Computed values

Task: estimate the r²SCAN+rVV10 result for P21/m ZrS3(001) on I4/mmm Ba2ZrS4(001).
Answer: ideal work of separation 0.334 J m-2, shortest interfacial contact distance 3.48 Å and interface dipole Δ 0.345 eV

Task: estimate the r²SCAN+rVV10 result for P63/mmc Mg(0001) on I4/mcm CuAl2(110).
Answer: ideal work of separation 1.66 J m-2, shortest interfacial contact distance 2.64 Å and contact potential difference (CPD) -0.519 eV

Q: What does r²SCAN+rVV10 give for a film of Ag(111) (Fm-3m) on TmTl(111) (Pm-3m)?
A: The ideal work of separation is 1.81 J m-2, the shortest interfacial contact distance is 2.70 Å and the contact potential difference (CPD) is 1.42 eV.

Q: What does r²SCAN+rVV10 give for a film of ScSb(100) (Fm-3m) on InGaP2(100) (P-4m2) [zincblende (110)] (remark: this method failed a lab check: work of separation)?
A: The ideal work of separation is 0.659 J m-2.

Q: What does r²SCAN+rVV10 give for a film of BaWO4(001) (I4_1/a) on Ca3WO6(001) (P2_1/c)?
A: The ideal work of separation is 1.42 J m-2, the shortest interfacial contact distance is 2.09 Å and the interface dipole Δ is 1.77 eV.

Q: What does r²SCAN+rVV10 give for a film of BaNiO3(11-20) (P6_3/mmc) on Ag2SiS3(001) (P2_1/c)?
A: The ideal work of separation is 0.638 J m-2, the shortest interfacial contact distance is 2.26 Å and the interface dipole Δ is -0.766 eV.

Q: What does r²SCAN+rVV10 give for a film of MgAl2O4(111) (Fd-3m) on LaFeO3(110) (Pnma), fit 3?
A: The ideal work of separation is 2.96 J m-2, the shortest interfacial contact distance is 1.77 Å and the interface dipole Δ is -0.119 eV.

Q: What does r²SCAN+rVV10 give for a film of HfS2(0001) (P-3m1) on InSe(0001) (P6_3/mmc), fit 2?
A: The ideal work of separation is 0.232 J m-2, the shortest interfacial contact distance is 3.43 Å and the interface dipole Δ is 0.0636 eV.

Task: estimate the r²SCAN+rVV10 result for R3m MoS2(0001) on P-62m CaP(10-10).
Answer: ideal work of separation 0.679 J m-2, shortest interfacial contact distance 2.86 Å and interface dipole Δ 1.64 eV

Q: What does r²SCAN+rVV10 give for W(110) on a C-ended W2C(110) substrate?
A: The ideal work of separation is 4.45 J m-2, the work of adhesion (capped at twice the metal surface energy) is 4.45 J m-2, the Young's contact angle is 82.1 degrees and the interfacial spacing d is 1.45 Å.

Q: What does r²SCAN+rVV10 give for a film of PdCoO2(01-12) (R-3m) on Li(110) (Im-3m)?
A: The ideal work of separation is 2.58 J m-2, the shortest interfacial contact distance is 1.91 Å and the contact potential difference (CPD) is 1.86 eV.

Task: estimate the r²SCAN+rVV10 result for Ni(001) on La2O3(0001) (A-type sesquioxide structure) (remark: this method failed a lab check: a work of adhesion's change between two substrates).
Answer: ideal work of separation 1.52 J m-2, work of adhesion (capped at twice the metal surface energy) 1.52 J m-2 and Young's contact angle 119 degrees

Q: What does r²SCAN+rVV10 give for a film of BaS(100) (Fm-3m) on BaSe(100) (Fm-3m)?
A: The ideal work of separation is 0.919 J m-2, the shortest interfacial contact distance is 3.20 Å and the interface dipole Δ is -0.331 eV.

Task: estimate the r²SCAN+rVV10 result for a film of MoO3(100) (Pnma) on CsPbBr3(100) (Pm-3m).
Answer: ideal work of separation 0.290 J m-2, shortest interfacial contact distance 3.07 Å and interface dipole Δ 2.46 eV

Task: estimate the r²SCAN+rVV10 result for a film of LiI(110) (Fm-3m) on AlInAs2(100) (P-4m2) [zincblende (110)], fit 2.
Answer: ideal work of separation 0.719 J m-2, shortest interfacial contact distance 2.78 Å and interface dipole Δ -0.981 eV

Task: estimate the r²SCAN+rVV10 result for C2/m Lu2Si2O7(110) on Pm-3m PbTiO3(100).
Answer: ideal work of separation 1.45 J m-2, shortest interfacial contact distance 2.02 Å and interface dipole Δ 0.374 eV